Computed values

## LaPd4Ag2 intermetallic in #139, neutral Ag vacancy (VAg), 28-atom supercell, referenced to the pure elements
PBEsol results
formation enthalpy: 1.6 eV